DFT results

Compound & Symmetry & Case & Functional & Remark & Result \\
\hline
HfCoGe & Pnma & - & MS1 & doubtful: it includes the strain energy of another functional's geometry & ΔEf -0.71 eV per atom \\
Li3WO3F3 & R3 & - & DFT (PBEsol) & - & Voigt–Reuss–Hill shear modulus 35.22 GPa; aggregate Young's modulus Y (VRH) 89.44 GPa; second-order elastic constant C11 120.3 GPa; second-order elastic constant C12 41.55 GPa; second-order elastic constant C13 33.07 GPa; second-order elastic constant C33 126.8 GPa \\
KZnAs & P-6m2 & S substituting for As (S_As), 1 in 12 & r2SCAN+rVV10 & doubtful & substitutional energy -0.33 eV \\
Ta₄VN₅ & P-6m2 & neutral B interstitial defect (Bᵢ), 40-atom cell, from the pure elements & r2SCAN meta-GGA & - & formation enthalpy 4.32 eV \\
scandium monosulphide(11-20) surface & P6₃/mmc & 7.2 Å film & PET-MAD-S 1.6 (machine-learned potential) & - & E_surf 1.21 J/m2 \\
WMoPt₄(110) surface & P4/mmm & 5.8 Å film & r2SCAN meta-GGA & - & E_surf 2.68 J/m2 \\
cubic ReO3 & Pm-3m & As substituting for O, 1 in 24 & HSE06 hybrid DFT & - & density of states N(E) averaged over approximately EF ± 0.4 eV 0.210 states/eV per atom \\
InGaNAs(110) surface & Pmc2₁ & 6.6 Å film & DFT (PBEsol) & - & valence band maximum below the vacuum level 5.21 eV \\
Cd₅Zn₂STe₆ & P1 & neutral S-on-Te antisite (S_Te) (site 1 of 6), 28-atom cell & r2SCAN meta-GGA & - & mean outward relaxation of the nearest neighbours around the defect -0.226 Å; max. displacement of host atoms 0.257 Å \\
InSiTe3 & P-31m & Sr substituting for In, 25% Sr & HSE06+D3(BJ) & - & calculated largest gap near EF 0.870 eV; calculated HOMO-LUMO gap 0.000 eV \\
NbReS₄ & P-1 & freestanding sheet, 1 layer & HSE06+D3(BJ) & doubtful: this k-mesh is coarse for a metal & valence band maximum below the vacuum level 6.32 eV \\
CdZnS2 & Pmc21 & (110) surface, 6.8 Å film & N12 & - & E_vac − E_CBM 3.70 eV \\